{"compound": "Be2Te7Cl6", "space_group": "Pnnm", "method": "r2SCAN+rVV10", "EFG Vzz (Be) [×10²¹ V/m²]": -0.22, "(Vxx − Vyy)/Vzz at the Be site": 0.84, "modulus of the beryllium nuclear quadrupole coupling e²Qq/h [MHz]": 0.278, "highest Be NQR frequency [MHz]": 0.154}
{"compound": "Ag4AuGa", "space_group": "Amm2", "method": "DFT-r2SCAN", "EFG Vzz (Ga) [×10²¹ V/m²]": 2.15, "(Vxx − Vyy)/Vzz at the Ga site": 0.25, "modulus of the gallium nuclear quadrupole coupling e²Qq/h [MHz]": 8.88, "highest Ga NQR frequency [MHz]": 4.49}
{"compound": "Al2Ti2Mg", "space_group": "P4/mbm", "method": "DFT-r2SCAN", "EFG Vzz (Mg) [×10²¹ V/m²]": 0.24, "(Vxx − Vyy)/Vzz at the Mg site": 0.00, "modulus of the magnesium nuclear quadrupole coupling e²Qq/h [MHz]": 1.17, "highest Mg NQR frequency [MHz]": 0.351, "EFG Vzz (Ti) [×10²¹ V/m²]": -6.54, "(Vxx − Vyy)/Vzz at the Ti site": 0.66}
{"compound": "TiMgBi2O6", "space_group": "P21/c", "method": "DFT-r2SCAN", "EFG Vzz (Bi) [×10²¹ V/m²]": -14.0, "(Vxx − Vyy)/Vzz at the Bi site": 0.26, "modulus of the bismuth nuclear quadrupole coupling e²Qq/h [MHz]": 142, "highest Bi NQR frequency [MHz]": 23.6, "EFG Vzz (Mg) [×10²¹ V/m²]": -0.30, "(Vxx − Vyy)/Vzz at the Mg site": 0.72}
{"compound": "Zn5Pd4Ca2", "space_group": "Fmmm", "method": "DFT-r2SCAN", "EFG Vzz (Ca) [×10²¹ V/m²]": 4.47, "(Vxx − Vyy)/Vzz at the Ca site": 0.03, "modulus of the calcium nuclear quadrupole coupling e²Qq/h [MHz]": 4.41, "highest Ca NQR frequency [MHz]": 0.945, "EFG Vzz (Pd) [×10²¹ V/m²]": 1.51, "(Vxx − Vyy)/Vzz at the Pd site": 0.80}
{"compound": "UH2Cl2", "space_group": "R-3m", "method": "r2SCAN+rVV10", "EFG Vzz (H) [×10²¹ V/m²]": -0.59, "(Vxx − Vyy)/Vzz at the H site": 0.04, "modulus of the hydrogen nuclear quadrupole coupling e²Qq/h [MHz]": 0.041, "highest H NQR frequency [MHz]": 0.031, "EFG Vzz (Cl) [×10²¹ V/m²]": 1.20, "(Vxx − Vyy)/Vzz at the Cl site": 0.23}
{"compound": "SnGe2Se3", "space_group": "P21/m", "method": "r2SCAN+rVV10", "EFG Vzz (Sn) [×10²¹ V/m²]": -11.2, "(Vxx − Vyy)/Vzz at the Sn site": 0.62}
{"compound": "Ba2HOBr", "space_group": "Cmme", "method": "r2SCAN+rVV10", "EFG Vzz (Br) [×10²¹ V/m²]": -3.06, "(Vxx − Vyy)/Vzz at the Br site": 0.17, "modulus of the bromine nuclear quadrupole coupling e²Qq/h [MHz]": 22.8, "highest Br NQR frequency [MHz]": 11.5}
{"compound": "PaOS", "space_group": "P4/nmm", "method": "DFT-r2SCAN", "EFG Vzz (O) [×10²¹ V/m²]": 1.04, "(Vxx − Vyy)/Vzz at the O site": 0.42, "modulus of the oxygen nuclear quadrupole coupling e²Qq/h [MHz]": 0.643, "highest O NQR frequency [MHz]": 0.187, "EFG Vzz (S) [×10²¹ V/m²]": -2.25, "(Vxx − Vyy)/Vzz at the S site": 0.12}
{"compound": "MoKCsSe4", "space_group": "P21/m", "method": "r2SCAN+rVV10", "EFG Vzz (Cs) [×10²¹ V/m²]": 2.00, "(Vxx − Vyy)/Vzz at the Cs site": 0.82, "modulus of the cesium nuclear quadrupole coupling e²Qq/h [MHz]": 0.166, "highest Cs NQR frequency [MHz]": 0.033, "EFG Vzz (K) [×10²¹ V/m²]": 1.19, "(Vxx − Vyy)/Vzz at the K site": 0.67}
{"compound": "Ba2VO(PO4)2", "space_group": "C2/c", "method": "r2SCAN+U", "EFG Vzz (Ba) [×10²¹ V/m²]": 7.26, "(Vxx − Vyy)/Vzz at the Ba site": 0.58, "modulus of the barium nuclear quadrupole coupling e²Qq/h [MHz]": 41.4, "highest Ba NQR frequency [MHz]": 21.8, "EFG Vzz (V) [×10²¹ V/m²]": 7.43, "(Vxx − Vyy)/Vzz at the V site": 0.32}
{"compound": "URu2Si2", "space_group": "I4/mmm", "method": "DFT-r2SCAN", "EFG Vzz (Ru) [×10²¹ V/m²]": 2.37, "(Vxx − Vyy)/Vzz at the Ru site": 0.00, "modulus of the ruthenium nuclear quadrupole coupling e²Qq/h [MHz]": 26.3, "highest Ru NQR frequency [MHz]": 7.90, "EFG Vzz (Si) [×10²¹ V/m²]": 1.81, "(Vxx − Vyy)/Vzz at the Si site": 0.00}
{"compound": "Pt8Ce2P", "space_group": "Amm2", "method": "DFT-r2SCAN", "EFG Vzz (P) [×10²¹ V/m²]": 3.56, "(Vxx − Vyy)/Vzz at the P site": 0.15}
{"compound": "RbOCN", "space_group": "Ima2", "method": "DFT-r2SCAN", "EFG Vzz (O) [×10²¹ V/m²]": 11.3, "(Vxx − Vyy)/Vzz at the O site": 0.02, "modulus of the oxygen nuclear quadrupole coupling e²Qq/h [MHz]": 6.99, "highest O NQR frequency [MHz]": 2.10, "EFG Vzz (N) [×10²¹ V/m²]": -1.35, "(Vxx − Vyy)/Vzz at the N site": 0.36}
{"compound": "HfP2S8", "space_group": "C2/m", "method": "r2SCAN+rVV10", "EFG Vzz (Hf) [×10²¹ V/m²]": 12.0, "(Vxx − Vyy)/Vzz at the Hf site": 0.71, "modulus of the hafnium nuclear quadrupole coupling e²Qq/h [MHz]": 980, "highest Hf NQR frequency [MHz]": 199, "EFG Vzz (P) [×10²¹ V/m²]": 2.45, "(Vxx − Vyy)/Vzz at the P site": 0.08}
{"compound": "CuBa2Ge2Si", "space_group": "Fmmm", "method": "DFT-r2SCAN", "EFG Vzz (Cu) [×10²¹ V/m²]": 6.62, "(Vxx − Vyy)/Vzz at the Cu site": 0.17, "modulus of the copper nuclear quadrupole coupling e²Qq/h [MHz]": 35.2, "highest Cu NQR frequency [MHz]": 17.7, "EFG Vzz (Ge) [×10²¹ V/m²]": 6.53, "(Vxx − Vyy)/Vzz at the Ge site": 0.24}
{"compound": "PdRhMo2", "space_group": "P4/mmm", "method": "DFT-r2SCAN", "EFG Vzz (Mo) [×10²¹ V/m²]": 0.35, "(Vxx − Vyy)/Vzz at the Mo site": 0.00, "modulus of the molybdenum nuclear quadrupole coupling e²Qq/h [MHz]": 0.186, "highest Mo NQR frequency [MHz]": 0.056, "EFG Vzz (Rh) [×10²¹ V/m²]": 0.04, "EFG Vzz (Pd) [×10²¹ V/m²]": -0.75}
{"compound": "Ga2Pd2ScY", "space_group": "P-3m1", "method": "DFT-r2SCAN", "EFG Vzz (Y) [×10²¹ V/m²]": -3.10, "(Vxx − Vyy)/Vzz at the Y site": 0.00, "EFG Vzz (Sc) [×10²¹ V/m²]": 0.42, "(Vxx − Vyy)/Vzz at the Sc site": 0.00, "modulus of the scandium nuclear quadrupole coupling e²Qq/h [MHz]": 2.26, "highest Sc NQR frequency [MHz]": 0.484}
{"compound": "GaRh4Y4", "space_group": "C2/m", "method": "DFT-r2SCAN", "EFG Vzz (Ga) [×10²¹ V/m²]": 12.3, "(Vxx − Vyy)/Vzz at the Ga site": 0.47, "modulus of the gallium nuclear quadrupole coupling e²Qq/h [MHz]": 51.1, "highest Ga NQR frequency [MHz]": 26.5}
{"compound": "SrCuZn6", "space_group": "P4/mmm", "method": "DFT-r2SCAN", "EFG Vzz (Sr) [×10²¹ V/m²]": 1.84, "(Vxx − Vyy)/Vzz at the Sr site": 0.00, "modulus of the strontium nuclear quadrupole coupling e²Qq/h [MHz]": 13.6, "highest Sr NQR frequency [MHz]": 2.26, "EFG Vzz (Cu) [×10²¹ V/m²]": 1.50, "(Vxx − Vyy)/Vzz at the Cu site": 0.00}
{"compound": "La3NTeSe", "space_group": "P21/m", "method": "r2SCAN+rVV10", "EFG Vzz (Se) [×10²¹ V/m²]": -3.12, "(Vxx − Vyy)/Vzz at the Se site": 0.54}
{"compound": "TaHfSb", "space_group": "I4/mmm", "method": "DFT-r2SCAN", "EFG Vzz (Hf) [×10²¹ V/m²]": -18.9, "(Vxx − Vyy)/Vzz at the Hf site": 0.00, "modulus of the hafnium nuclear quadrupole coupling e²Qq/h [MHz]": 1539, "highest Hf NQR frequency [MHz]": 330, "EFG Vzz (Ta) [×10²¹ V/m²]": -28.8, "(Vxx − Vyy)/Vzz at the Ta site": 0.09}
{"compound": "C10H30N4NiO6", "space_group": "P-1", "method": "r2SCAN+rVV10", "EFG Vzz (Ni) [×10²¹ V/m²]": 6.67, "(Vxx − Vyy)/Vzz at the Ni site": 0.09, "modulus of the nickel nuclear quadrupole coupling e²Qq/h [MHz]": 26.1, "highest Ni NQR frequency [MHz]": 13.1}
{"compound": "GaAu3Ca4", "space_group": "Pmm2", "method": "DFT-r2SCAN", "EFG Vzz (Ga) [×10²¹ V/m²]": 5.77, "(Vxx − Vyy)/Vzz at the Ga site": 0.12, "modulus of the gallium nuclear quadrupole coupling e²Qq/h [MHz]": 23.9, "highest Ga NQR frequency [MHz]": 12.0}
{"compound": "Rh2MoIn", "space_group": "P4/mmm", "method": "DFT-r2SCAN", "EFG Vzz (In) [×10²¹ V/m²]": -5.29, "(Vxx − Vyy)/Vzz at the In site": 0.00, "modulus of the indium nuclear quadrupole coupling e²Qq/h [MHz]": 98.7, "highest In NQR frequency [MHz]": 16.5}
{"compound": "InTlF6", "space_group": "P-31c", "method": "DFT-r2SCAN", "EFG Vzz (F) [×10²¹ V/m²]": 13.0, "(Vxx − Vyy)/Vzz at the F site": 0.31}
{"compound": "Hf3Ti2Bi4", "space_group": "C2/m", "method": "DFT-r2SCAN", "EFG Vzz (Ti) [×10²¹ V/m²]": 1.64, "(Vxx − Vyy)/Vzz at the Ti site": 0.75, "modulus of the titanium nuclear quadrupole coupling e²Qq/h [MHz]": 9.81, "highest Ti NQR frequency [MHz]": 1.98}
{"compound": "K2GdF6", "space_group": "P-62m", "method": "DFT-r2SCAN", "EFG Vzz (K) [×10²¹ V/m²]": 2.40, "(Vxx − Vyy)/Vzz at the K site": 0.38, "modulus of the potassium nuclear quadrupole coupling e²Qq/h [MHz]": 3.51, "highest K NQR frequency [MHz]": 1.79, "EFG Vzz (Gd) [×10²¹ V/m²]": -4.49, "(Vxx − Vyy)/Vzz at the Gd site": 0.12}
{"compound": "Ac3ZnFe2O9", "space_group": "P-3m1", "method": "r2SCAN+U", "EFG Vzz (Zn) [×10²¹ V/m²]": -0.19, "(Vxx − Vyy)/Vzz at the Zn site": 0.00, "modulus of the zinc nuclear quadrupole coupling e²Qq/h [MHz]": 0.554, "highest Zn NQR frequency [MHz]": 0.166, "EFG Vzz (Fe) [×10²¹ V/m²]": 0.25, "(Vxx − Vyy)/Vzz at the Fe site": 0.00}
{"compound": "Pd8Si2As", "space_group": "C2/m", "method": "DFT-r2SCAN", "EFG Vzz (Si) [×10²¹ V/m²]": 0.89, "(Vxx − Vyy)/Vzz at the Si site": 0.95, "EFG Vzz (As) [×10²¹ V/m²]": 4.66, "(Vxx − Vyy)/Vzz at the As site": 0.28, "modulus of the arsenic nuclear quadrupole coupling e²Qq/h [MHz]": 35.0, "highest As NQR frequency [MHz]": 17.7}
{"compound": "CuMg2F6", "space_group": "P42/mnm", "method": "r2SCAN+U", "EFG Vzz (Cu) [×10²¹ V/m²]": 31.8, "(Vxx − Vyy)/Vzz at the Cu site": 0.20, "modulus of the copper nuclear quadrupole coupling e²Qq/h [MHz]": 169, "highest Cu NQR frequency [MHz]": 85.2, "EFG Vzz (Mg) [×10²¹ V/m²]": -1.13, "(Vxx − Vyy)/Vzz at the Mg site": 0.81}
{"compound": "AlCo2U2", "space_group": "P4/mbm", "method": "DFT-r2SCAN", "EFG Vzz (Co) [×10²¹ V/m²]": -7.05, "(Vxx − Vyy)/Vzz at the Co site": 0.46, "modulus of the cobalt nuclear quadrupole coupling e²Qq/h [MHz]": 71.6, "highest Co NQR frequency [MHz]": 15.0, "EFG Vzz (Al) [×10²¹ V/m²]": 1.68, "(Vxx − Vyy)/Vzz at the Al site": 0.00}